Calculated properties

r2SCAN+rVV10 with independent particles and HSE06's gap, at long wavelengths run on Cs₂Si₂Se₅ in C2/c finished: Δn(ω→0) in the IPA = 0.128, long-wavelength refractive index (IPA) = 2.14
r2SCAN meta-GGA run on OsVTa in I4mm finished: ΔE_f = -0.36 eV per atom
anisotropic Eliashberg theory in PBEsol run on SrPdH2 in P4/mmm finished: anisotropic Eliashberg T_c = 0.6 K
HSE06 hybrid DFT run on CdSiAs2 in P-42c finished: average volume per atom = 24.1 Å³ per atom
r2SCAN meta-GGA run on ThCr2Si2-type Rh₂BaAs₂ finished: r2SCAN plasma frequency = 4.10 eV, r2SCAN resistivity of a square wire of width 8 nm at 300 K = 49.2 micro-ohm cm, phonon contribution to the electrical resistivity at 77 K (Ziman formula) = 7.15 micro-ohm cm, r2SCAN phonon-limited TCR at 300 K = 0.35 % per K, r2SCAN Drude scattering time τ at 300 K = 7.4 fs, resistivity ratio of the least conductive to the most conductive direction at the r2SCAN level = 1.19
r2SCAN meta-GGA run on ZnB₂S₄ in I-4 finished: ΔE_f = -0.60 eV per atom
r2SCAN meta-GGA run on CsGeF3 in R3m finished: density = 4.09 g/cm3, E_coh = 4.06 eV per atom
at 0 K, r2SCAN run on rhombohedral lead zirconate in R3c finished: largest clamped electro-optic coefficient = 14.16 pm/V, clamped (n³r)_max = 175.9 pm/V, highest ratio of constant-strain n³r to relative permittivity along the field = 4.71 pm/V